Calculated properties

## monoclinic AgCu7O4 (space group C2/m)
PBEsol results
formation energy per atom: -0.35 eV per atom

## cubic CuSn3 (space group Pm-3m)
SCAN results
remark: doubtful: it includes the strain energy of another functional's geometry
formation energy per atom: 0.35 eV per atom

## tetragonal Pt6YZr (space group P4/mmm)
HSE06 results
formation energy per atom: -1.22 eV per atom

## Li4CoSn2S7 (space group C2)
rSCAN results
remark: doubtful: it includes the strain energy of another functional's geometry
formation energy per atom: -0.99 eV per atom

## trigonal Ge2NbO6 (space group P-31m)
TPSS results
remark: doubtful: a missing or small moment may come from starting with too little spin, or none
formation energy per atom: -1.87 eV per atom

## orthorhombic F4NiSr (space group Cmcm)
SOGGA results
remark: doubtful: it includes the strain energy of another functional's geometry
formation energy per atom: -2.68 eV per atom

## MnP2 (space group P6/mmm)
HSE06 results
remark: not the ground state; doubtful: it includes the strain energy of another functional's geometry
formation energy per atom: 0.50 eV per atom

## rhombohedral Co3PdSc4 (space group R-3m)
MACE-MPA-0 (machine-learned potential) results
formation energy per atom: -0.48 eV per atom

## rhombohedral Br3CsPb (space group R-3c)
MACE-MPA-0 (machine-learned potential) results
formation energy per atom: -1.47 eV per atom

## orthorhombic AlBi3Ga3N (space group Pmm2)
LDA results
formation energy per atom: 0.04 eV per atom

## Au2ZnGa3 (space group Pn-3m)
HSE06 results
remark: doubtful: it includes the strain energy of another functional's geometry
formation energy per atom: -0.21 eV per atom

## trigonal Al2MoTi3 (space group P-3m1)
RPA@r2SCAN results
formation energy per atom: -0.38 eV per atom

## tetragonal Al3W (space group I4/mmm)
RPA@r2SCAN results
formation energy per atom: -0.11 eV per atom

## orthorhombic Fe7Mn (space group Pmmm)
r2SCAN results
formation energy per atom: 0.06 eV per atom

## rhombohedral LuMg2O6Sb (space group R3)
HSE06 results
formation energy per atom: -2.62 eV per atom

## orthorhombic AgAsF4 (space group Pmn21)
r2SCAN results
remark: doubtful: it includes the strain energy of another functional's geometry
formation energy per atom: -1.74 eV per atom

## K2LaSbTe3S (space group Pm)
PBEsol results
formation energy per atom: -1.05 eV per atom

## orthorhombic O5Sc2Se (space group Aem2)
r2SCAN+rVV10 results
remark: doubtful: it includes the strain energy of another functional's geometry
formation energy per atom: -2.74 eV per atom

## Cu3In2 (space group C2/m)
r2SCAN results
formation energy per atom: 0.06 eV per atom

## monoclinic CdCu4S6Sn (space group P2/m)
MS-PBEl results
remark: doubtful: it includes the strain energy of another functional's geometry
formation energy per atom: -0.07 eV per atom

## hexagonal C3ScTl3 (space group P63/mmc)
HSE06 results
formation energy per atom: 1.07 eV per atom

## PtRu5Al6 (space group Cmmm)
PBEsol results
formation energy per atom: -0.75 eV per atom

## TiCo4Ir (space group F-43m)
MACE-MPA-0 (machine-learned potential) results
formation energy per atom: -0.23 eV per atom

## cubic Cl6Cs2RhTl (space group Fm-3m)
vdW-DF2 results
formation energy per atom: -1.81 eV per atom

## orthorhombic F8InNb (space group Amm2)
LDA results
remark: doubtful: it includes the strain energy of another functional's geometry
formation energy per atom: -2.99 eV per atom

## triclinic NbSeTe (space group P1)
r2SCAN+D3(BJ) results
remark: doubtful: it includes the strain energy of another functional's geometry
formation energy per atom: -0.72 eV per atom

## orthorhombic Ga2MgTe4 (space group Ama2)
PET-OMat-S (machine-learned potential) results
formation energy per atom: -0.46 eV per atom

## tetragonal InSbSn (space group I4mm)
LDA results
remark: doubtful: it includes the strain energy of another functional's geometry
formation energy per atom: 0.07 eV per atom

## monoclinic Li9Zn2 (space group C2/m)
HSE06 results
remark: doubtful: it includes the strain energy of another functional's geometry
formation energy per atom: -0.06 eV per atom

## rhombohedral AgSTeY (space group R-3m)
PET-OMAD-S (machine-learned potential) results
remark: doubtful: it includes the strain energy of another functional's geometry
formation energy per atom: -1.19 eV per atom

## monoclinic Ag6Au2Fe (space group C2/m)
r2SCAN results
formation energy per atom: 0.05 eV per atom

## AlTi4W5 (space group P4/mmm)
TM results
formation energy per atom: 0.09 eV per atom